compound	case	method	remark	infrared intensity (per cell, field normal to the surface) [km/mol]
(101) surface of α-cristobalite SiO2 with 4.9 Q³ silanols/nm²	band of the Si-O stretch of OH bonded to Si (mixed with the bend of OH bonded to Hf and Si; bend of OH bonded to Si; the higher in wavenumber of 2 such; one mode per cell) at the reacting site after the step Hf-O-H* + SiH3(NiPr2) → Hf-O-SiH3* + HNiPr2 (earlier: HfCl4 binds at O-H and loses Cl as HCl, then H2O replaces the grafted group's Cl with OH, releasing HCl (three times)), A_cell = 1.6 nm²	rev-vdW-DF2	not checked against measurements; the product may have lower forms	5.2